DFT results

crystal  system  method  remark  result
near-interfacial N_i defect in an a-Al2O3/a-InGa3Zn2O8 stack  0.7 Å into the amorphous InGa3Zn2O8 from interface 2, bonded to 1 In + 2 O at charge +3, bonded to 1 Ga + 1 O + 2 Zn at charge -1  r²SCAN  one site in one model; the glass itself may hold the carrier; includes a wider rearrangement of the stack; not converged with the cell's size; the same calculation in HSE06 missed its lab check  E(+3/+2) − E_V, with E_V of amorphous InGa3Zn2O8 0.63 eV
Ga_Hf defect near the interface between amorphous HfO2 and the amorphous InGa3Zn2O8 beneath it  within a-HfO2, 5.8 Å beyond interface 2, first shell of 7 O  HSE  one site in one model; a metastable level; involves a charge at which the stack's own anions bond to each other; this method missed its lab check  E(+1/0) − E_V, with E_V of amorphous InGa3Zn2O8 1.88 eV; trap level (+1/0) below E_C of a-InGa3Zn2O8 0.98 eV; E(+1/0) − E_V, with E_V of amorphous HfO2 1.77 eV; trap level (+1/0) below E_C of a-HfO2 3.78 eV